Computed values

Compound  Symmetry  Functional  Remark  E$_{form}$ [eV/atom]  experimental value
LuN$_{6}$Sc$_{5}$  #164  PET-MAD-S 1.6 (machine-learned potential)  -  -2.21  -
Sc4S3  R-3m  DFT (LDA)  doubtful: it includes the strain energy of another functional's geometry  -1.82  -
Pb3Cl3I2Br  R3  rVV10  -  -1.18  -
Pb$_{3}$STe$_{2}$  #164  DFT-r2SCAN  -  -0.55  -
AlGaPd$_{2}$Te$_{8}$  #2  DFT-PBEsol  -  -0.29  -
Lu$_{4}$SSe$_{5}$  #2  DFT-HSE06  doubtful: it includes the strain energy of another functional's geometry  -2.05  -
Au$_{3}$Cu  #65  DFT-PBEsol  -  0.01  Au3Cu (phase not stated): formation enthalpy = -16.1 kJ/mol (298 K)
N$_{6}$Sc$_{5}$Y  #47  PET-OMAD-S (machine-learned potential)  -  -2.03  -
AgCs$_{3}$O  #194  DFT-PBEsol  -  -0.61  -
HgMg3S2Te2  P3m1  DFT (LDA)  -  -0.90  -
CdPb3Se3Te  R3m  PET-MAD-S 1.6 (machine-learned potential)  -  -0.55  -
Ti2InN  R3m  PBEsol+SOC  doubtful: it includes the strain energy of another functional's geometry  -1.21  -
tetragonal BaPdGeSi2  I4mm  DFT-HSE06  -  -0.55  -
In$_{2}$Ti$_{2}$ZnZr  #139  r2SCAN+SOC  -  -0.28  -
CuSn$_{2}$Ti$_{6}$  #189  optB88-vdW  doubtful: it includes the strain energy of another functional's geometry  -0.12  -
AlCa$_{2}$GaO$_{10}$Sb$_{2}$  #5  DFT-PBEsol  -  -2.29  -
CrGa$_{2}$  #191  DFT-r2SCAN  -  0.08  -
Cd$_{3}$MgSe$_{3}$Te$_{3}$Zn$_{2}$  #8  DFT-HSE06  -  -0.73  -
CdZnSeTe  Cc  DFT-HSE06  -  -0.70  -
SiTiV  #129  SCAN  doubtful: it includes the strain energy of another functional's geometry  -0.38  -
BeGeLi$_{2}$Se$_{4}$  #82  PET-OMAD-S (machine-learned potential)  -  -0.79  -
Cs3RbS2  P-4m2  MS2  -  -1.14  -
C$_{2}$N$_{4}$Sn  #224  DFT-HSE06  -  0.39  -
Hg$_{4}$Se$_{4}$TeZn  #119  DFT-PBEsol  -  -0.27  -